Calculated properties

r²SCAN run on TiTa3Mn2 (P4/mmm, #123) finished: ε″ (interband, 0.5 eV) = 40, ε″ (interband, 0.75 eV) = 30, ε″ (interband, 1 eV) = 25, ε″ (interband, 1.25 eV) = 27, ε″ (interband, 1.5 eV) = 36, ε″ (interband, 2 eV) = 29
r²SCAN run on YCo3Ge2 (P6/mmm, #191) finished: ε″ (interband, 0.5 eV) = 51, ε″ (interband, 0.75 eV) = 43, ε″ (interband, 1 eV) = 31, ε″ (interband, 1.25 eV) = 18, ε″ (interband, 1.5 eV) = 18, ε″ (interband, 2 eV) = 14
r²SCAN+rVV10 run on WMoTeS3 (P3m1, #156) finished: ε″ (interband, 0.5 eV) = 0.01, ε″ (interband, 0.75 eV) = 0.11, ε″ (interband, 1 eV) = 4.0, ε″ (interband, 1.25 eV) = 3.3, ε″ (interband, 1.5 eV) = 4.1, ε″ (interband, 2 eV) = 8.2
r²SCAN run on ZrTiAs2 (P-6m2, #187) finished: ε″ (interband, 3 eV) = 13, ε″ (interband, 5 eV) = 9.1
r²SCAN run on Y6Ge2PSe3 (C2/m, #12) finished: ε″ (interband, 0.5 eV) = 1.4, ε″ (interband, 0.75 eV) = 1.5, ε″ (interband, 1 eV) = 2.8, ε″ (interband, 1.25 eV) = 6.6, ε″ (interband, 1.5 eV) = 9.5, ε″ (interband, 2 eV) = 8.8
r²SCAN run on BaIn4 (I4/mmm, #139) finished: ε″ (interband, 3 eV) = 13, ε″ (interband, 5 eV) = 4.0
r²SCAN run on Y3Rh3In2Sn (Amm2, #38) finished: ε″ (interband, 0.5 eV) = 71, ε″ (interband, 0.75 eV) = 53, ε″ (interband, 1 eV) = 35, ε″ (interband, 1.25 eV) = 24, ε″ (interband, 1.5 eV) = 18, ε″ (interband, 2 eV) = 13
r²SCAN run on BaNi5Ge3 (Cmcm, #63) finished: ε″ (interband, 3 eV) = 7.6, ε″ (interband, 5 eV) = 6.6
r²SCAN run on SrCu2Sn2 (I4/mmm) finished: ε″ (interband, 3 eV) = 12, ε″ (interband, 5 eV) = 6.3
r²SCAN run on Ta3WMn4 (Pmmm) finished: ε″ (interband, 0.5 eV) = 15, ε″ (interband, 0.75 eV) = 12, ε″ (interband, 1 eV) = 17, ε″ (interband, 1.25 eV) = 22, ε″ (interband, 1.5 eV) = 30, ε″ (interband, 2 eV) = 36
r²SCAN+rVV10 run on m-tantalum trisulfide finished: ε″ (interband, 0.5 eV) = 1.0, ε″ (interband, 0.75 eV) = 2.4, ε″ (interband, 1 eV) = 2.9, ε″ (interband, 1.25 eV) = 3.5, ε″ (interband, 1.5 eV) = 2.8, ε″ (interband, 2 eV) = 2.7
r²SCAN run on Ba2Zn3InAl4 (P-4m2, #115) finished: ε″ (interband, 3 eV) = 15, ε″ (interband, 5 eV) = 5.0
r²SCAN run on La4PdPt3 (Pmm2) finished: ε″ (interband, 3 eV) = 14, ε″ (interband, 5 eV) = 8.6
r²SCAN run on Nd12Re5C15 (P-62m) finished: ε″ (interband, 0.5 eV) = 13, ε″ (interband, 0.75 eV) = 12, ε″ (interband, 1 eV) = 11, ε″ (interband, 1.25 eV) = 13, ε″ (interband, 1.5 eV) = 16, ε″ (interband, 2 eV) = 14
r²SCAN run on Zr2MnCoIr2Al2 (P-4m2, #115) finished: ε″ (interband, 3 eV) = 18, ε″ (interband, 5 eV) = 13
r²SCAN run on YPd4CuSn2 (R-3m, #166) finished: ε″ (interband, 0.5 eV) = 66, ε″ (interband, 0.75 eV) = 35, ε″ (interband, 1 eV) = 24, ε″ (interband, 1.25 eV) = 21, ε″ (interband, 1.5 eV) = 16, ε″ (interband, 2 eV) = 8.9